Computed values

Within HSE06-D3(BJ)//r2SCAN+rVV10, the etch step (*N)2SiF2 + H2O(g) → (*N)SiF2(OH) + *NH (H2O breaking the Si-N back bond; once the site has reacted with 1 HF; the site also has a dative bond to *NH2) on β-Si3N4(0001) with 6.0 F and 6.0 NH per nm² (1.50 nm² cell) (remark: one edge is a state of the slab's back) is found to have a calculated thin-slab bandgap (before the etch step, surface states included) of 5.01 eV, a highest occupied level of the slab relative to the vacuum level before reaction of -7.13 eV, a slab LUMO energy vs. vacuum before the reaction step of -2.12 eV and a calculated electronic gap of the thin slab model at the TS geometry, counting surface states of 4.98 eV. Within r2SCAN+rVV10, the etch step (*Si)3SiBr + HF(g) → (*Si)2SiBrF + *SiH (HF breaking the Si-Si back bond) on Si(111), with one Br on each top Si atom (1.15 nm² cell) (remark: its k-points omit Γ, so the gap may be too wide) is found to have a calculated thin-slab bandgap (before the etch step, surface states included) of 1.28 eV. The etch step (*Ge)GeF3 + H2O(g) → *GeH + GeF3(OH)(g) (H2O breaking the last Ge-Ge back bond) on Ge(111) with a single hydrogen atom chemisorbed on each first-layer germanium atom (in-plane cell area of 1.25 nm²) was studied in HSE06-D3(BJ)//r2SCAN+rVV10 (remark: its k-points omit Γ, so the gap may be too wide), where its calculated thin-slab bandgap (before the etch step, surface states included) equals 1.82 eV, its highest occupied level of the slab relative to the vacuum level before reaction equals -5.74 eV, its slab LUMO energy vs. vacuum before the reaction step equals -3.93 eV, its calculated electronic gap of the thin slab model at the TS geometry, counting surface states equals 1.81 eV, its calculated electronic band gap of the thin slab model at the end of the step, including surface states, with any evolved gas removed equals 1.82 eV and its highest occupied energy level of the slab relative to vacuum after the reaction step and removal of any gaseous product equals -4.87 eV. The etch step PF3(g) → F (on 1 Al) + PF2 (on 1 O) (PF3 breaking its P-F bond) on bare a-Al2O3 (in-plane cell area of 1.11 nm²) was studied in HSE06-D3(BJ)//r2SCAN+rVV10 (remark: one patch of a glass that a learned potential made), where its calculated thin-slab bandgap (before the etch step, surface states included) equals 5.36 eV, its highest occupied level of the slab relative to the vacuum level before reaction equals -8.05 eV, its slab LUMO energy vs. vacuum before the reaction step equals -2.69 eV, its calculated electronic gap of the thin slab model at the TS geometry, counting surface states equals 5.05 eV and its calculated energy gap E_g of the thin slab with its surface states after reaction, before product desorption equals 5.52 eV. The etch step (*O)3Si(OSi(CH3)3) + HF(g) + H2O(g) → (*O)2SiF(OSi(CH3)3) + *OH + H2O(g) (HF breaking the Si-O back bond, with H2O as the proton's relay) on a-SiO2 with 2.1 OSiMe3/nm² and 2.1 OH/nm² (Si center with Si-O distances of 1.59, 1.61, 1.65 and 1.65 Å before reaction, 1.61 Å bond cleaved, 1.45 nm² simulation cell) was studied in HSE06-D3(BJ)//r2SCAN+rVV10 (remark: one patch of a glass that a learned potential made; one site of one small amorphous model), where its calculated thin-slab bandgap (before the etch step, surface states included) equals 6.50 eV, its highest occupied level of the slab relative to the vacuum level before reaction equals -7.68 eV, its slab LUMO energy vs. vacuum before the reaction step equals -1.18 eV, its calculated electronic band gap of the thin slab model at the end of the step, including surface states, with any evolved gas removed equals 6.63 eV, its highest occupied energy level of the slab relative to vacuum after the reaction step and removal of any gaseous product equals -7.72 eV and its lowest unoccupied eigenvalue of the reacted slab, referenced to the vacuum level, with no gas-phase products present equals -1.10 eV. The etch step (*Si)GeCl3 + *Ge-Cl → *Si + *Ge + GeCl4(g) (GeCl4 leaving, with a neighbour's Cl; once the site has reacted with 2 Cl2) on Si0.5Ge0.5(100)-(2×1):Cl (one Cl per dimer atom) (at the Ge that starts bonded to Cl at 2.18, Cl at 2.18, Cl at 2.19, Cl at 2.78 and Si at 2.53 Å, whose 2.53 Å bond breaks, 1.22 nm² cell) was studied in HSE06-D3(BJ)//r2SCAN+rVV10 (remark: includes the strain of a crowded layer; its k-points omit Γ, so the gap may be too wide; one random arrangement of the alloy), where its calculated thin-slab bandgap (before the etch step, surface states included) equals 1.97 eV, its highest occupied level of the slab relative to the vacuum level before reaction equals -6.84 eV and its slab LUMO energy vs. vacuum before the reaction step equals -4.87 eV. Within HSE06-D3(BJ)//r2SCAN+rVV10, the etch step (*As)(*Br)GaBr2 → the surface without it + GaBr3(g) (GaBr3 leaving; once the site has reacted with 3 Br2) on bare In0.5Ga0.5As(110) (1.46 nm² cell) (remark: its k-points omit Γ, so the gap may be too wide; the alloy is an ordered stand-in) is found to have a calculated thin-slab bandgap (before the etch step, surface states included) of 1.96 eV, a highest occupied level of the slab relative to the vacuum level before reaction of -6.17 eV, a slab LUMO energy vs. vacuum before the reaction step of -4.21 eV, a calculated electronic band gap of the thin slab model at the end of the step, including surface states, with any evolved gas removed of 1.92 eV, a highest occupied energy level of the slab relative to vacuum after the reaction step and removal of any gaseous product of -5.71 eV and a lowest unoccupied eigenvalue of the reacted slab, referenced to the vacuum level, with no gas-phase products present of -3.79 eV. A neutral As atom on N's site in clean (0001) surface of AlN with aluminum adatoms in a 2×2 pattern (simulation cell of area 1.00 nm²) was studied in HSE06-D3(BJ)//r2SCAN+rVV10 (remark: includes a rearrangement of the surface; its k-points omit Γ, so the gap may be too wide), where its calculated E_g of the slab (surface states included) with As in layer 2 equals 1.50 eV, its E_HOMO of the slab with As in the second atomic layer, referenced to the vacuum level equals -4.33 eV, its lowest unoccupied level of the slab with arsenic in the second atomic layer, relative to vacuum equals -2.82 eV, its calculated gap of the thin slab with its surface states (with As in the fourth atomic layer) equals 1.72 eV, its highest occupied level of the slab (with As in the fourth atomic layer, relative to vacuum) equals -4.54 eV and its lowest unoccupied level of the slab (with As in the fourth atomic layer, relative to vacuum) equals -2.82 eV.